Computed values

(101) surface of α-cristobalite SiO2 with a single-silanol density of 4.9 nm⁻², Si atom (in H5HfO3Si; bonded to 3 H and O) of the adsorbed product of the step Hf-O-H* + SiH3(NiPr2) → Hf-O-SiH3* + HNiPr2 (earlier: HfCl4 binds at O-H and loses Cl as HCl, then H2O replaces the grafted group's Cl with OH, releasing HCl (three times)), surface concentration Γ = 0.61 nm⁻² | PBEsol ΔSCF on r2SCAN+rVV10 geometries (remark: not checked against measurements; the product may have lower forms) | Si 2p3/2 core-electron binding energy shift (ΔCEBE) relative to Si attached to 3 H and N in an isolated SiH3(NiPr2) molecule: 0.67 eV
β-Si3N4(0001) surface with 6.0 NH2 and 6.0 NH groups per nm², Si atom (in Cl3Si; bonded to 3 Cl, and to N of the surface) of the adsorbed product of the step N-H* + SiCl4 → N-SiCl3* + HCl, surface concentration Γ = 0.67 nm⁻² | r2SCAN ΔSCF on r2SCAN+rVV10 geometries (remark: not checked against measurements; the product may have lower forms) | shift in Si 2p3/2 core ionisation energy relative to silicon attached to 4 Cl in SiCl4 gas: -2.82 eV | initial-state term of ΔE_B(Si 2p3/2) relative to Si attached to 4 Cl in SiCl4 gas: -1.78 eV | screening contribution to the Si 2p3/2 binding energy shift with respect to Si bound to 4 Cl atoms in gaseous SiCl4: -1.04 eV
adsorbate-free Rh (111) facet, Si atom (in SiH; bonded to H, and to 3 Rh of the surface; one of 2 alike) of reacted Si2H6 (split into H2Si2 (on Rh) and 4 × H (on Rh)), surface concentration Γ = 1.01 nm⁻² | RPBE ΔSCF on r2SCAN+rVV10 geometries (remark: not checked against measurements; other products may be lower) | Si 2p3/2 core-level shift relative to Si bonded to 3 H and one Si in gas-phase Si2H6 after adding the work function of the adsorbate-free surface: -2.29 eV
bare (100)-oriented silicon surface with asymmetric dimers in a primitive (2×2) pattern, Si atom (bonded to 3 H and N) of intact adsorbed SiH3(NMe2), surface concentration Γ = 0.85 nm⁻² | r2SCAN ΔSCF on r2SCAN+rVV10 geometries (remark: not checked against measurements; at best metastable, as a reacted form is lower) | core-level Si 2p3/2 binding-energy shift (relative to Si bonded to 3 H and N in gaseous SiH3(NMe2)): -0.46 eV | initial-state part of the Si 2p3/2 shift (relative to Si bonded to 3 H and N in gaseous SiH3(NMe2)): 1.87 eV | final-state (screening) part of the Si 2p3/2 shift (relative to Si bonded to 3 H and N in gaseous SiH3(NMe2)): -2.33 eV
Ru(0001) with one hcp-bound O atom per four top-layer Ru atoms (2×2 periodicity), Si atom (in ClHSi; bonded to H and Cl, and to O and Ru of the surface) of reacted SiH2Cl2 (split into ClHSi (on O and Ru), H (on Ru) and Cl (on Ru)), surface concentration Γ = 0.99 nm⁻² | r2SCAN ΔSCF on r2SCAN+rVV10 geometries (remark: not checked against measurements; other products may be lower) | vacuum-referenced Si 2p3/2 binding-energy shift (work function of the adsorbate-free surface added) vs. gas-phase SiH2Cl2 (Si bonded to 2 H and 2 Cl): -3.21 eV | ΔE_initial(Si 2p3/2) relative to Si bonded to 2 H and 2 Cl in SiH2Cl2(g), after adding the work function Φ of the adsorbate-free surface: -0.19 eV | final-state (screening) part of the Si 2p3/2 shift (relative to Si bonded to 2 H and 2 Cl in gaseous SiH2Cl2, after adding the adsorbate-free surface's work function): -3.02 eV
bare, unpassivated amorphous InGaZnO4, Si atom (in H8NSi3; bonded to 3 H and N; Si-N 1.80 Å) of reacted trisilylamine (split into H8NSi3 (on O and Zn) and H (on Ga)), surface concentration Γ = 0.86 nm⁻² | PBEsol ΔSCF on r2SCAN+rVV10 geometries (remark: not checked against measurements; one small patch, and a learned potential made the glass; other products may be lower) | Si 2p3/2 core-electron binding energy shift (ΔCEBE) relative to Si attached to 3 H and N in an isolated SiH3(NSi2H6) molecule: 0.11 eV
pristine TiN (100) facet, Si atom (bonded to 2 N and 2 C) of intact adsorbed SiMe2(NMe2)2, surface concentration Γ = 0.86 nm⁻² | r2SCAN ΔSCF on r2SCAN+rVV10 geometries (remark: not checked against measurements; the hole is probably overscreened in this small cell) | core-level Si 2p3/2 binding-energy shift (relative to Si bonded to 2 N and 2 C in gaseous SiMe2(NMe2)2, after adding the adsorbate-free surface's work function): -0.06 eV | final-state (screening) part of the Si 2p3/2 shift (relative to Si bonded to 2 N and 2 C in gaseous SiMe2(NMe2)2, after adding the adsorbate-free surface's work function): -1.68 eV
bare RuAl(110), Si atom (bonded to 4 F, and to 2 Ru of the surface) of intact adsorbed SiF4, coverage 1.00 per nm² | PBEsol ΔSCF on r2SCAN+rVV10 geometries (remark: not checked against measurements; partly dissociated, with a bond stretched by over 18%; at best metastable, as a reacted form is lower) | Si 2p3/2 chemical shift from silicon bonded to 4 F in the free SiF4 molecule, vacuum-referenced by adding the adsorbate-free surface's work function: -5.04 eV
(111)-oriented CoSi2 with a bare surface ending in the atomic planes Si, Co, Si, Si atom (in CH3Cl2Si; bonded to C and 2 Cl, and to Co of the surface) of reacted SiMeCl3 (split into CH3Cl2Si (on Co and Si) and Cl (on Co and Si)), surface concentration Γ = 0.91 nm⁻² | RPBE ΔSCF on r2SCAN+rVV10 geometries (remark: not checked against measurements; other products may be lower) | core-level Si 2p3/2 binding-energy shift (relative to Si bonded to C and 3 Cl in gaseous SiMeCl3, after adding the adsorbate-free surface's work function): -2.87 eV
AlN(10-10) with 1 ML of OH on Al and 1 ML of H on N (1 ML = one per top-layer atom of that element), Si atom (in C3H9Si; bonded to 3 C, and to O of the surface) of the adsorbed product of the step O-H* + SiMe3(NMe2) → O-SiMe3* + HNMe2, surface concentration Γ = 1.08 nm⁻² | PBEsol ΔSCF on r2SCAN+rVV10 geometries (remark: not checked against measurements; the surface is metastable, as it has a lower form; the product may have lower forms) | Si 2p3/2 core-level shift (CLS) referenced to Si with one N and 3 C neighbors in the free SiMe3(NMe2) molecule: -0.47 eV
adsorbate-free Cu (111) facet, Si atom (in SiH3; bonded to 3 H, and to 3 Cu of the surface; one of 2 alike) of reacted Si2H6 (split into 2 × SiH3 (on Cu)), surface concentration Γ = 1.14 nm⁻² | r2SCAN ΔSCF on r2SCAN+rVV10 geometries (remark: not checked against measurements; other products may be lower) | Si 2p3/2 core-level shift relative to Si bonded to 3 H and one Si in gas-phase Si2H6 after adding the work function of the adsorbate-free surface: -2.14 eV | initial-state (IS) contribution to the Si 2p3/2 core-electron binding energy (CEBE) shift from Si coordinated by 3 H and one Si in gaseous Si2H6, corrected by adding the adsorbate-free substrate's work function: 0.85 eV | Si 2p3/2 final-state shift vs. Si bonded to 3 H and one Si in gas-phase Si2H6 after addition of the adsorbate-free substrate's work function: -2.99 eV
hydroxylated (-111) surface of monoclinic ZrO2 with 4.5 bridging OH groups per nm², Si atom (in Cl3Si; bonded to 3 Cl, and to O of the surface) of the adsorbed product of the step O-H* + SiCl4 → O-SiCl3* + HCl, surface concentration Γ = 0.75 nm⁻² | PBEsol ΔSCF on r2SCAN+rVV10 geometries (remark: not checked against measurements; the product may have lower forms) | shift in Si 2p3/2 core ionisation energy relative to silicon attached to 4 Cl in SiCl4 gas: -2.21 eV
0.25 ML O(fcc)/Ir(111)-(2×2), Si atom (in HISi; bonded to H and I, and to O and Ir of the surface) of reacted SiH2I2 (split into HISi (on Ir and O), OH (with O from the slab, with no bond to the surface) and I (on Ir)), surface concentration Γ = 0.98 nm⁻² | PBEsol ΔSCF on r2SCAN+rVV10 geometries (remark: not checked against measurements; other products may be lower) | vacuum-referenced Si 2p3/2 binding-energy shift (work function of the adsorbate-free surface added) vs. gas-phase SiH2I2 (Si bonded to 2 H and 2 I): -1.85 eV
pristine MgO (100) facet, Si atom (bonded to 2 H and 2 Cl, and to O of the surface) of intact adsorbed SiH2Cl2, surface concentration Γ = 0.71 nm⁻² | PBEsol ΔSCF on r2SCAN+rVV10 geometries (remark: not checked against measurements; a bond of the surface opens) | E_B(Si 2p3/2) − E_B(Si 2p3/2, Si bonded to 2 H and 2 Cl in SiH2Cl2 gas): -2.56 eV
pristine NiAl (110) facet, Si atom (bonded to 4 F, and to Ni of the surface) of intact adsorbed SiF4, surface concentration Γ = 1.08 nm⁻² | r2SCAN ΔSCF on r2SCAN+rVV10 geometries (remark: not checked against measurements; partly dissociated, with a bond stretched by over 18%) | Si 2p3/2 chemical shift from silicon bonded to 4 F in the free SiF4 molecule, vacuum-referenced by adding the adsorbate-free surface's work function: -4.96 eV | Si 2p3/2 BE shift due to initial-state effects, relative to Si with bonds to 4 F in SiF4 vapor, with the adsorbate-free surface's WF added: -0.99 eV | screening contribution to the Si 2p3/2 binding energy shift with respect to Si bound to 4 F in gaseous SiF4, with the work function of the adsorbate-free surface added: -3.97 eV
Si0.5Ge0.5(100)-(2×1) with the dangling bond of every dimer atom saturated by one H, Si atom (in ClH2Si; bonded to 2 H and Cl, and to Si of the surface) of the adsorbed product of the step Si-H* + SiH2Cl2 → Si-SiH2Cl* + HCl, surface concentration Γ = 0.82 nm⁻² | r2SCAN ΔSCF on r2SCAN+rVV10 geometries (remark: not checked against measurements; one random arrangement of the alloy; the product may have lower forms) | E_B(Si 2p3/2) − E_B(Si 2p3/2, Si bonded to 2 H and 2 Cl in SiH2Cl2 gas): -3.28 eV | initial-state effect on the Si 2p3/2 XPS shift from Si bound to 2 H and 2 Cl in the free SiH2Cl2 molecule: -1.05 eV | core-hole screening contribution to the Si 2p3/2 BE shift (referenced to Si with 2 H and 2 Cl bonded neighbors in SiH2Cl2 vapor): -2.23 eV
clean (001) face of TiSi2 in the C54 structure, Si atom (in C3H9Si; bonded to 3 C, and to Si of the surface) of reacted SiHMe3 (split into C3H9Si (on Si and Ti) and H (on Si and Ti)), surface concentration Γ = 0.64 nm⁻² | r2SCAN ΔSCF on r2SCAN+rVV10 geometries (remark: not checked against measurements; the thin slab distorts; the surface is metastable, as it has a lower form; other products may be lower) | core-level Si 2p3/2 binding-energy shift (relative to Si bonded to H and 3 C in gaseous SiHMe3, after adding the adsorbate-free surface's work function): -2.04 eV | initial-state part of the Si 2p3/2 shift (relative to Si bonded to H and 3 C in gaseous SiHMe3, after adding the adsorbate-free surface's work function): 0.72 eV | final-state (screening) part of the Si 2p3/2 shift (relative to Si bonded to H and 3 C in gaseous SiHMe3, after adding the adsorbate-free surface's work function): -2.76 eV
bare α-Al2O3 (0001) substrate, Si atom (in H5Si2; bonded to 3 H and Si) of reacted Si2H6 (split into H5Si2 (on O) and H (on Al)), surface concentration Γ = 0.73 nm⁻² | PBEsol ΔSCF on r2SCAN+rVV10 geometries (remark: not checked against measurements; other products may be lower) | Si 2p3/2 CLS vs. the Si site with 3 H and one Si as bonded neighbors in gas-phase Si2H6: -0.42 eV
Mo(110), with half a layer of O in threefold hollows (2×1), Si atom (bonded to 2 C and 2 N, and to O of the surface) of intact adsorbed SiMe2(NMe2)2, coverage 0.89 per nm² | PBEsol ΔSCF on r2SCAN+rVV10 geometries (remark: not checked against measurements) | core-level Si 2p3/2 binding-energy shift (relative to Si bonded to 2 N and 2 C in gaseous SiMe2(NMe2)2, after adding the adsorbate-free surface's work function): 0.47 eV
amorphous HfO2 surface at a coverage of 6.7 OH per nm², Si atom (in C3H7Cl2Si; bonded to C and 2 Cl, and to O of the surface) of reacted Si(nPr)Cl3 (split into C3H7Cl2Si (on O) and Cl (on Hf)), surface concentration Γ = 0.84 nm⁻² | r2SCAN ΔSCF on r2SCAN+rVV10 geometries (remark: not checked against measurements; one small patch, and a learned potential made the glass; other products may be lower) | core-level Si 2p3/2 binding-energy shift (relative to Si bonded to C and 3 Cl in gaseous Si(nPr)Cl3): -1.89 eV | initial-state part of the Si 2p3/2 shift (relative to Si bonded to C and 3 Cl in gaseous Si(nPr)Cl3): -1.08 eV | final-state (screening) part of the Si 2p3/2 shift (relative to Si bonded to C and 3 Cl in gaseous Si(nPr)Cl3): -0.81 eV
distorted form of the adsorbate-free c-TaN(100) surface, Si atom (in C3H9Si; bonded to 3 C, and to Ta of the surface) of reacted SiMe3Cl (split into C3H9Si (on Ta) and Cl (on Ta)), surface concentration Γ = 0.65 nm⁻² | PBEsol ΔSCF on r2SCAN+rVV10 geometries (remark: not checked against measurements; the thin slab distorts; the surface is metastable, as it has a lower form; the slab is probably too thin, so it may be 0.4 eV off; other products may be lower) | ΔBE(Si 2p3/2) vs. Si bonded to 3 C and Cl in Me3SiCl(g) after adding Φ of the adsorbate-free surface: -4.00 eV